First-principles data

With r²SCAN, we obtain for Mg2Pt2SnO6(OH)4 (No. 148) (remark: with most of the surface rearranged) a Wulff area ratio A_{hkl}/A_total for the dominant form of 80 %, an equilibrium morphology flatness of 1 and a degree of elongation of the equilibrium particle shape of 2.89.